* alpha-quartz SiO<sub>2</sub>, Al-on-Si substitution adjacent to an As-on-Si substitution, net spin 0 μB at charge 0 and 1 μB at charge -1: HISS (remark: one charge is never the lowest (negative U); such values missed their lab check) relaxation energy (charge 0, from the geometry of charge -1) 3.16 eV, Huang Rhys factor (charge 0, from the geometry of charge -1) 87, effective phonon energy (charge 0, along the 0/-1 configuration coordinate) 34 meV, relaxation energy (charge -1, from the geometry of charge 0) 2.71 eV, Huang Rhys factor (charge -1, from the geometry of charge 0) 66, effective phonon energy (charge -1, along the 0/-1 configuration coordinate) 38 meV
* 4H-SiC, Mg-on-Si substitution adjacent to a Si-on-C antisite, on the quasi-cubic site of C and the quasi-cubic site of Si, net spin 2 μB at charge +2 and 1 μB at charge +1, in a metastable form at charge +1: DFT (r2SCAN) (remark: one charge is never the lowest (negative U); it has rearranged away from the named sites; such values missed their lab check) relaxation energy (charge +2, from the geometry of charge +1) 0.35 eV, Huang Rhys factor (charge +2, from the geometry of charge +1) 6.4, effective phonon energy (charge +2, along the +2/+1 configuration coordinate) 46 meV, relaxation energy (charge +1, from the geometry of charge +2) 0.32 eV, Huang Rhys factor (charge +1, from the geometry of charge +2) 5.9, effective phonon energy (charge +1, along the +2/+1 configuration coordinate) 45 meV
* α-Ge, substitutional N atom adjacent to a substitutional Sn atom, net spin 1 μB at charge 0 and 0 μB at charge -1: DFT (r2SCAN) (remark: from an extrapolated curve; such values missed their lab check) relaxation energy (charge 0, from the geometry of charge -1) 0.49 eV
* w-AlN, Os-on-Al substitution, net spin 0 μB at charge +1 and 1 μB at charge 0: DFT (r2SCAN) (remark: such values missed their lab check) relaxation energy (charge +1, from the geometry of charge 0) 0.76 eV, Huang Rhys factor (charge +1, from the geometry of charge 0) 14, effective phonon energy (charge +1, along the +1/0 configuration coordinate) 47 meV, relaxation energy (charge 0, from the geometry of charge +1) 0.72 eV, Huang Rhys factor (charge 0, from the geometry of charge +1) 14, effective phonon energy (charge 0, along the +1/0 configuration coordinate) 44 meV
* bixbyite In2O3 (Ia-3), Rh on In's site, on the In site with 6 O neighbours at a mean 2.18 Å, net spin 2 μB at charge +2 and 1 μB at charge +1: DD-r²SCAN (remark: such values missed their lab check) relaxation energy (charge +2, from the geometry of charge +1) 0.73 eV, Huang Rhys factor (charge +2, from the geometry of charge +1) 17, effective phonon energy (charge +2, along the +2/+1 configuration coordinate) 35 meV, relaxation energy (charge +1, from the geometry of charge +2) 0.90 eV, Huang Rhys factor (charge +1, from the geometry of charge +2) 21, effective phonon energy (charge +1, along the +2/+1 configuration coordinate) 37 meV
* diamond cubic Si (Fd-3m), substitutional C atom adjacent to an interstitial Cl atom, net spin 1 μB at charge 0 and 0 μB at charge -1, in a metastable form at charge -1: DFT (r2SCAN) (remark: one charge would lose its carrier to a band; such values missed their lab check) relaxation energy (charge 0, from the geometry of charge -1) 0.08 eV, Huang Rhys factor (charge 0, from the geometry of charge -1) 3.2, effective phonon energy (charge 0, along the 0/-1 configuration coordinate) 26 meV, relaxation energy (charge -1, from the geometry of charge 0) 0.04 eV, Huang Rhys factor (charge -1, from the geometry of charge 0) 1.8, effective phonon energy (charge -1, along the 0/-1 configuration coordinate) 23 meV
* monoclinic ZrO2 (P21/c), Au on Zr's site, net spin 1 μB at charge -2 and 0 μB at charge -3, in a metastable form at charge -3: DFT (r2SCAN) (remark: such values missed their lab check) relaxation energy (charge -2, from the geometry of charge -3) 1.39 eV, Huang Rhys factor (charge -2, from the geometry of charge -3) 55, effective phonon energy (charge -2, along the -2/-3 configuration coordinate) 22 meV, relaxation energy (charge -3, from the geometry of charge -2) 1.14 eV, Huang Rhys factor (charge -3, from the geometry of charge -2) 47, effective phonon energy (charge -3, along the -2/-3 configuration coordinate) 20 meV
* C (Fd-3m), B on C's site next to interstitial H, net spin 1 μB at charge -1 and 0 μB at charge -2: hybrid DFT (HSE06) (remark: the pair isn't bound at some charges; such values missed their lab check) relaxation energy (charge -1, from the geometry of charge -2) 0.15 eV, Huang Rhys factor (charge -1, from the geometry of charge -2) 1.3, effective phonon energy (charge -1, along the -1/-2 configuration coordinate) 119 meV, relaxation energy (charge -2, from the geometry of charge -1) 0.17 eV, Huang Rhys factor (charge -2, from the geometry of charge -1) 1.5, effective phonon energy (charge -2, along the -1/-2 configuration coordinate) 112 meV
* sapphire (Al<sub>2</sub>O<sub>3</sub>), As-on-Al substitution, net spin 1 μB at charge -3 and 0 μB at charge -4, in a metastable form at charge -4: DFT (r2SCAN) (remark: one charge is never the lowest (negative U); an unsure charge correction; such values missed their lab check) relaxation energy (charge -3, from the geometry of charge -4) 1.74 eV, Huang Rhys factor (charge -3, from the geometry of charge -4) 42, effective phonon energy (charge -3, along the -3/-4 configuration coordinate) 35 meV, relaxation energy (charge -4, from the geometry of charge -3) 1.76 eV, Huang Rhys factor (charge -4, from the geometry of charge -3) 39, effective phonon energy (charge -4, along the -3/-4 configuration coordinate) 39 meV
* anatase TiO2 (I41/amd), Sc on Ti's site, net spin 0 μB at charge +1 and 1 μB at charge 0: DD-r²SCAN (remark: the same atoms are lower as another defect; the spin is unsure; may be a broken-symmetry spin state; from an extrapolated curve; such values missed their lab check) relaxation energy (charge +1, from the geometry of charge 0) 1.19 eV, Huang Rhys factor (charge +1, from the geometry of charge 0) 27
* baddeleyite-type HfO<sub>2</sub>, Ba-on-Hf substitution adjacent to a Ta-on-Hf substitution, net spin 1 μB at charge -2 and 2 μB at charge -3: hybrid DFT (HSE06) (remark: the spin is unsure; the pair isn't bound at some charges; from an extrapolated curve; such values missed their lab check) relaxation energy (charge -3, from the geometry of charge -2) 0.72 eV, Huang Rhys factor (charge -3, from the geometry of charge -2) 16
* ordered Hf<sub>0.5</sub>Zr<sub>0.5</sub>O<sub>2</sub> (Pc), Sb-on-Hf substitution, net spin 1 μB at charge 0 and 0 μB at charge -1: hybrid DFT (HSE06) (remark: one charge is never the lowest (negative U); such values missed their lab check) relaxation energy (charge 0, from the geometry of charge -1) 1.13 eV, Huang Rhys factor (charge 0, from the geometry of charge -1) 24, effective phonon energy (charge 0, along the 0/-1 configuration coordinate) 42 meV, relaxation energy (charge -1, from the geometry of charge 0) 1.19 eV, Huang Rhys factor (charge -1, from the geometry of charge 0) 26, effective phonon energy (charge -1, along the 0/-1 configuration coordinate) 40 meV
* cubic GaAs, N-on-As substitution adjacent to a vacancy on the As sublattice, net spin 0 μB at charge +1 and 1 μB at charge 0: DD-r²SCAN (remark: one charge is never the lowest (negative U); such values missed their lab check) relaxation energy (charge +1, from the geometry of charge 0) 0.49 eV, Huang Rhys factor (charge +1, from the geometry of charge 0) 34, effective phonon energy (charge +1, along the +1/0 configuration coordinate) 14 meV, relaxation energy (charge 0, from the geometry of charge +1) 0.52 eV, Huang Rhys factor (charge 0, from the geometry of charge +1) 35, effective phonon energy (charge 0, along the +1/0 configuration coordinate) 15 meV
* ZnTe (F-43m), interstitial H, net spin 1 μB at charge 0 and 0 μB at charge -1: HISS (remark: one charge is never the lowest (negative U); such values missed their lab check) relaxation energy (charge -1, from the geometry of charge 0) 1.77 eV
* InGaZnO<sub>4</sub> (P2/m), O interstitial adjacent to an O interstitial, with its cations ordered, net spin 1 μB at charge +1 and 0 μB at charge 0: DFT (r2SCAN) (remark: one charge is never the lowest (negative U); the pair isn't bound at some charges; one charge would lose its carrier to a band; such values missed their lab check) relaxation energy (charge 0, from the geometry of charge +1) 1.19 eV
* wurtzite GaN (P6<sub>3</sub>mc), F-on-N substitution adjacent to a Sc-on-Ga substitution, net spin 0 μB at charge +2 and 1 μB at charge +1: HISS (remark: one charge is never the lowest (negative U); from an extrapolated curve; such values missed their lab check) relaxation energy (charge +1, from the geometry of charge +2) 1.64 eV
* C-type Y<sub>2</sub>O<sub>3</sub>, Bi-on-Y substitution, on the Y site with 6 O neighbours at a mean 2.28 Å, net spin 1 μB at charge -3 and 0 μB at charge -4: hybrid DFT (HSE06) (remark: one charge is never the lowest (negative U); it has rearranged away from the named sites; the same atoms are lower as another defect; such values missed their lab check) relaxation energy (charge -3, from the geometry of charge -4) 1.01 eV, Huang Rhys factor (charge -3, from the geometry of charge -4) 35, effective phonon energy (charge -3, along the -3/-4 configuration coordinate) 23 meV, relaxation energy (charge -4, from the geometry of charge -3) 1.10 eV, Huang Rhys factor (charge -4, from the geometry of charge -3) 38, effective phonon energy (charge -4, along the -3/-4 configuration coordinate) 24 meV
* rutile GeO2 (P42/mnm), Hg on Ge's site, net spin 2 μB at charge 0 and 1 μB at charge -1: HISS (remark: such values missed their lab check) relaxation energy (charge 0, from the geometry of charge -1) 0.90 eV, Huang Rhys factor (charge 0, from the geometry of charge -1) 13, effective phonon energy (charge 0, along the 0/-1 configuration coordinate) 63 meV, relaxation energy (charge -1, from the geometry of charge 0) 0.96 eV, Huang Rhys factor (charge -1, from the geometry of charge 0) 13, effective phonon energy (charge -1, along the 0/-1 configuration coordinate) 67 meV
* A-type La<sub>2</sub>O<sub>3</sub>, C-on-La substitution, net spin 2 μB at charge +3 and 1 μB at charge +2: HISS (remark: the same atoms are lower as another defect; such values missed their lab check) relaxation energy (charge +3, from the geometry of charge +2) 1.19 eV, Huang Rhys factor (charge +3, from the geometry of charge +2) 43, effective phonon energy (charge +3, along the +3/+2 configuration coordinate) 23 meV, relaxation energy (charge +2, from the geometry of charge +3) 1.30 eV, Huang Rhys factor (charge +2, from the geometry of charge +3) 43, effective phonon energy (charge +2, along the +3/+2 configuration coordinate) 26 meV
* zinc-blende ZnS (F-43m), Ag on Zn's site, net spin 2 μB at charge +1 and 1 μB at charge 0: hybrid DFT (HSE06) (remark: from an extrapolated curve; such values missed their lab check) relaxation energy (charge +1, from the geometry of charge 0) 0.16 eV, Huang Rhys factor (charge +1, from the geometry of charge 0) 8.5
* β-Si<sub>3</sub>N<sub>4</sub>, Ge-on-Si substitution adjacent to an interstitial H atom, net spin 1 μB at charge 0 and 0 μB at charge -1: HISS (remark: it has rearranged away from the named sites; one charge is never the lowest (negative U); such values missed their lab check) relaxation energy (charge 0, from the geometry of charge -1) 1.14 eV, Huang Rhys factor (charge 0, from the geometry of charge -1) 29, effective phonon energy (charge 0, along the 0/-1 configuration coordinate) 35 meV, relaxation energy (charge -1, from the geometry of charge 0) 1.28 eV, Huang Rhys factor (charge -1, from the geometry of charge 0) 32, effective phonon energy (charge -1, along the 0/-1 configuration coordinate) 35 meV
* monoclinic Ga<sub>2</sub>O<sub>3</sub>, K-on-Ga substitution, on the Ga site with 6 O neighbours at a mean 2.00 Å, net spin 1 μB at charge -1 and 0 μB at charge -2: DFT (r2SCAN) (remark: one charge is never the lowest (negative U); such values missed their lab check) relaxation energy (charge -1, from the geometry of charge -2) 0.53 eV, Huang Rhys factor (charge -1, from the geometry of charge -2) 13, effective phonon energy (charge -1, along the -1/-2 configuration coordinate) 26 meV, relaxation energy (charge -2, from the geometry of charge -1) 1.03 eV, Huang Rhys factor (charge -2, from the geometry of charge -1) 24, effective phonon energy (charge -2, along the -1/-2 configuration coordinate) 37 meV
* 2H-WSe<sub>2</sub>, P-on-Se substitution, net spin 1 μB at charge 0 and 0 μB at charge -1: DD-r²SCAN (remark: depends on the cell's size; such values missed their lab check) relaxation energy (charge 0, from the geometry of charge -1) 0.02 eV, Huang Rhys factor (charge 0, from the geometry of charge -1) 1.3, effective phonon energy (charge 0, along the 0/-1 configuration coordinate) 15 meV, relaxation energy (charge -1, from the geometry of charge 0) 0.03 eV, Huang Rhys factor (charge -1, from the geometry of charge 0) 1.6, effective phonon energy (charge -1, along the 0/-1 configuration coordinate) 18 meV
* zinc-blende Si<sub>0.5</sub>Ge<sub>0.5</sub> (F-43m), B-on-Ge substitution adjacent to a vacancy on the Ge sublattice, an ordered alloy, net spin 1 μB at charge 0 and 0 μB at charge -1: hybrid DFT (HSE06) (remark: the same atoms are lower as another defect; the spin is unsure; a lower electronic state was found; from an extrapolated curve; such values missed their lab check) relaxation energy (charge 0, from the geometry of charge -1) 0.37 eV, Huang Rhys factor (charge 0, from the geometry of charge -1) 25
* periclase (MgO), C-on-O substitution, net spin 3 μB at charge +1 and 2 μB at charge 0: hybrid DFT (HSE06) (remark: such values missed their lab check) relaxation energy (charge +1, from the geometry of charge 0) 1.16 eV, Huang Rhys factor (charge +1, from the geometry of charge 0) 18, effective phonon energy (charge +1, along the +1/0 configuration coordinate) 56 meV, relaxation energy (charge 0, from the geometry of charge +1) 1.22 eV, Huang Rhys factor (charge 0, from the geometry of charge +1) 18, effective phonon energy (charge 0, along the +1/0 configuration coordinate) 59 meV